| Compound | Space group | Case | Theory | Remark | Result |
|---|---|---|---|---|---|
| reaction WHF3(g) + e⁻ → WF3(g) + H⁻(g) | - | - | CCSD(T)//ωB97X-D3(BJ) | not checked against measurements; a ground state's spin is unsure | thermochemical threshold at 0 K 2.11 eV |
| intermediate in the aqueous cleavage of the Si-H bond of Si(OSiH3)(SiH3)(OH)-H (a cluster model of silicon with oxygen) by HF | - | 3 further explicit waters, etchant at 1 mol/L, associative path; at this point: adduct | ωB97M-V/SMD//B3LYP-D4 | - | Wiberg bond index (WBI) for the Si-H bond to the departing group 0.87; IAO partial charge of the central Si 1.25 e; q_IAO(leaving H) -0.20 e; WBI of the newly formed Si–F bond 0.50 |
| aqueous reaction HF + H10N6Si4 (SMILES N1[SiH]2N[SiH]3N[SiH]1N[SiH](N2)N3) → H11FN6Si4 (SMILES N[SiH]1N[SiH]2N[SiH](F)N[SiH](N1)N2) | - | un-ionized molecules at 1 M in pure water, without explicit solvation | ωB97M-V/C-PCM//B3LYP-D4 | checked against only a few measurements | ΔG_rxn at 25 °C -137.7 kJ/mol |
| gas-phase reaction Al(NHtBu)3 → Al(NHtBu)2 + NHtBu | - | - | r2SCAN-D4//PBE0-D3(BJ) | not checked against measurements | BDE at 298 K 381.5 kJ/mol |
| CH3OH(ads) → CH3(ads) + OH(ads) on Br-covered Mo(110), initial Br coverage 6.2 atoms nm⁻² | - | 1.12 nm² surface supercell | rev-vdW-DF2 | this method missed its lab check on clean surfaces' barriers; a structure isn't fully relaxed | activation energy from the adsorbed reactant 1.45 eV; reverse activation barrier from the separately adsorbed products 2.82 eV; E_TS − E(gas-phase reactant) 0.63 eV; change in apparent activation energy relative to the clean surface, both measured from the gas phase 0.45 eV |
| TiSi | Pnma | interstitial Ti, having pushed one Si off its site | RPBE | it's magnetic in only some functionals | Ti defect site moment along the supercell's total magnetic moment 0.00 Bohr magnetons |
| isolated slab with 6 metal-atom layers built from bulk P42/nmc HfO2 in the (101) orientation | - | indexed to lattice parameters 3.6, 3.6 and 5.2 Å, clean slab, each 45 Å² surface cell containing 1 O vacancy and 2 In on outermost-layer Hf sites | r2SCAN on r2SCAN+rVV10 geometries | the same calculation in r2SCAN+rVV10 missed its lab check; includes the doped film's leaving its phase; the doped film is only metastable with the dopants in the middle | segregation energy from the film's middle (negative if favorable) -1.547 eV per In |
| MoP | P-6m2 | - | hybrid DFT (HSE06) | not checked against measurements | Sharvin conductance per unit area through the (0001) plane 0.704 ×10¹⁵ S/m²; Sharvin conductance per unit area through the (10-10) plane 0.580 ×10¹⁵ S/m²; Sharvin conductance per unit area through the (11-20) plane 0.584 ×10¹⁵ S/m²; Sharvin conductance per unit area through the (10-11) plane 0.657 ×10¹⁵ S/m²; mean ballistic G/A, averaged over all planes 0.635 ×10¹⁵ S/m² |
| Si2Cl6 on a Si(100)-(2×1) slab whose dimer atoms each carry one Cl | - | molecular adsorption, coverage 0.85 nm⁻² | rev-vdW-DF2//r2SCAN+rVV10 | not checked against measurements | ΔE_ads (negative means binding) -0.36 eV |
| NiAl | Pm-3m | P trapped at a vacancy of Al, P next to 8 Ni and 6 Al | RPBE on rescaled r2SCAN geometries | not checked against measurements; the lone vacancy reconstructs, with one Ni atom moved from its own site to a site of Al | interstitial P–vacancy binding energy without zero-point correction (positive = attractive) 4.66 eV; trapping energy of interstitial phosphorus at the vacancy (positive if trapping is favourable, including r2SCAN zero-point energy) 4.69 eV |
| the aqueous reaction HF + SiH3(NHSiH3) → SiH3F + SiH3(NH2) | - | undissociated molecules at 1 mol/L in pure water, no explicit solvent | LC-ωPBE-D3(BJ)/SMD//B3LYP-D4 | checked against only a few measurements; the continuum hydrates HF too weakly | ΔG_rxn at 25 °C -57.3 kJ/mol |
| methylated amorphous SiO2 with 2.8 Si-CH3/nm² and 1.4 OH/nm² (model of SiOCH) | - | reaction O-H* + Hf(NO3)4 → O-Hf(NO3)3* + HNO3, 1.45 nm² surface unit cell | ωB97M-V//r2SCAN+rVV10 | not checked against measurements; one patch of a glass that a learned potential made; other bonds change too; the product isn't quite the equation's; the slab may have a lower form | net reaction energy with reactants and products at infinite separation -0.17 eV |
| gas-phase ion-pair formation e⁻ + InMe2(PH3) → InMe(PH3)⁺ + CH3⁻ + e⁻ | - | - | r2SCAN-D4//ωB97X-D3(BJ) | not checked against measurements | thermochemical threshold at 0 K 7.96 eV |
| wurtzite GaN doped with 33.3% Sc on the cation sites | - | (0001)-oriented film at -2% biaxial strain, single Ga32Sc16N48 special quasirandom structure | r2SCAN+rVV10 | - | mean Bader net atomic charge on gallium 1.65 e; mean Bader net atomic charge on scandium 1.88 e; mean Bader net atomic charge on nitrogen -1.73 e |
| gaseous W(NH2)2⁺ | - | quartet, cation of: diamidotungsten | ωB97X-D3(BJ) | - | distance from central W to ligand N 1.885 angstrom; ∠N–W–N 131 ° |
| NiCl2(s) | R-3m | etch reaction NiCl2(s) + 2 PF3(g) → NiCl2(PF3)2(g) | HSE06-D3(BJ)//r2SCAN+rVV10 | only r2SCAN+rVV10 has a lab check's verdict | total reaction energy per atom removed 1.16 eV |